| compound | space group | case | method | defect formation energy [eV] |
|---|---|---|---|---|
| Ba2SrCa | F-43m | neutral Ba-on-Ca antisite, 32-atom cell, from the pure elements | DFT (LDA) | 0.00 |
| Pd2CuIn | I4/mmm | neutral Cu-on-In antisite, 32-atom cell, from the pure elements | DFT-PBEsol | 1.20 |